Computed values

tetragonal TlInTe2 in I4/mcm | GLLB-SC | theoretical offset of the lowest direct bandgap above the fundamental bandgap with the GLLB-SC functional: 0.29 eV
YAs3Te6 in P21/m | GLLB-SC | theoretical offset of the lowest direct bandgap above the fundamental bandgap with the GLLB-SC functional: 0.10 eV